Ir-on-Ir(111) thermal ALD (Ir(hfac)(CO)2 → NH3 → H2), doses: 10 Pa for 2 s then 100 Pa for 10 s then 100 Pa for 10 s, with 5 s purges, hfac: hexafluoroacetylacetonate by a mean-field microkinetic model on optB88-vdW//rev-vdW-DF2 (worse than guessing on published processes) (remark: this model missed its lab check; the model has no sink for the precursor's carbon, so any that stays limits growth; no growth of Ir, with solid C favoured; that may be false, as this functional puts deposition too far uphill) => net number of Ir atoms deposited per unit area per cycle at 100 °C 0.00 atoms/nm²